DFT results

At the PET-OMat-S (machine-learned potential) level, monoclinic Be2CdZnTe3Se (space group Cm) shows a shear modulus (VRH average) of 27.71 GPa, a Hill Young's modulus E_H of 70.01 GPa, a Γ-point frequency of the computational cell's topmost phonon branch of 480.5 1/cm and a mixing energy relative to Be2CdZnTe4 and Be2CdZnSe4 in the Cm structure of -6.850 meV per atom.

At the PBE+D3(BJ) level, rhombohedral In2TeSe (space group R3m) shows a shear modulus (VRH average) of 14.29 GPa, a Hill Young's modulus E_H of 36.04 GPa, a C11 of 56.62 GPa, a C12 of 17.71 GPa, a C13 of 12.99 GPa and a C33 of 34.16 GPa.